Computed values

DFT (r2SCAN) predicts that cubic BN (F-43m) with a 1.56% Ge fraction on the N sublattice (1.3×10²¹ cm⁻³) (periodic impurity array (q = 0), undoped r2SCAN latt. params., site sym. 3m, w/o SOC) (remark: not checked against measurements; another form is close in energy, and other methods may prefer it) has a germanium character of the conduction band edge of 2.0 % and a difference in conduction band edge energy between spin channels (minority minus majority) of 0.018 eV.
LAK on r2SCAN geometries predicts that Ge-substituted AlAs (F-43m, 3.12% Ge occupancy on the As site, 6.8×10²⁰ cm⁻³) (neutral dopants on a regular lattice, r2SCAN cell of the dopant-free crystal, SOC off) (remark: not checked against measurements) has a germanium character of the conduction band edge of 1.0 % and a difference in conduction band edge energy between spin channels (minority minus majority) of 0.000 eV.